Computed values

- Be2SnGeAs4 (I-4), +1% biaxial strain in the (001) plane: RS-DDH calculated electronic band gap 1.20 eV
- Rb2AgTlI4 (P2/m): SevenNet-0+D3(BJ) (machine-learned potential) (remark: without LO-TO splitting) highest Γ-point phonon frequency 93 1/cm
- B3N2P (I-4m2): vdW-DF3-opt1 ΔE_f -0.66 eV atom⁻¹
- Hg7S5Se2 (R3m), on the lattice of Cd7S5Se2: HISS calculated smallest direct gap 0.332 eV
- Sr2CuIrIn4 (Amm2): GGA-PBEsol ΔE_f -0.37 eV atom⁻¹
- Ti3In (P4/mmm): optB86b-vdW ΔE_f -0.10 eV atom⁻¹
- Sc2Se2Te (Immm): HSE calculated electronic band gap 1.47 eV
- CsKIn2Cl6 (R3): r²SCAN volume per atom 32.4 Å³/atom
- Ga3AlN3As (R3m): PET-OMat-S (machine-learned potential) volume per atom 14.1 Å³/atom
- Ti2Si3C5 (I-4m2): r²SCAN CBM effective mass 0.45 m0
- Pb2Sb2O4IBr (Pm): mBEEF CBM effective mass 0.81 m0
- MgIrCu2 (P4/mmm): GGA-PBEsol volume per atom 13.2 Å³/atom
- Sc2TeSe (P-6m2): SG4 lowest zone-center optical phonon frequency (negative if imaginary) 136.2 1/cm
- Li2MgHgF6 (R3), +3% uniaxial strain along [0001]: GGA-PBEsol lowest zone-center optical phonon frequency (negative if imaginary) 97.89 1/cm, relative permittivity ε_r (electronic contribution, averaged over directions) 2.532, static refractive index n(0) averaged over directions 1.591, double refraction (n_e − n_o) -0.007
- MgLu3O (Pmmm): rMS-RPBEl electronic density of states near the Fermi level (within about 0.2 eV) 0.726 states/eV per atom
- LaYInCd (F-43m): r²SCAN electronic density of states near the Fermi level (within about 0.2 eV) 0.797 states/eV per atom, average Fermi velocity 3.147 10⁵ m/s
- Tl3Ga3S3Te2Se (P31m): mTASK (remark: doubtful) hole eff. mass (directional harmonic avg.) 0.304 m0
- Sc2InO (R-3m): r²SCAN product of resistivity and electron mean free path in the ab plane 14.55 10⁻¹⁶ Ω m², ρ_0λ along c 64.18 10⁻¹⁶ Ω m²
- Nb2Cu3 (Immm), on the lattice of Nb2Pd3: vdW-DF2 calculated electronic band gap 0.00 eV
- MgMn2HgTe4 (Pm): r²SCAN (remark: not the ground state) largest local magnetic moment (spin contribution) 4.589 Bohr magnetons
- RbScZnCl6 (P312): r2SCAN+rVV10 (remark: doubtful) hole eff. mass (directional harmonic avg.) 4.076 m0
- Ag2Au2SnPbO4 (C2): GGA-PBEsol volume per atom 16.7 Å³/atom
- AlBN2 (Cm), at 3 GPa: HSE12 calculated electronic band gap 4.60 eV
- Si5C (P3m1), at 4 GPa: HSEsol calculated electronic band gap 0.00 eV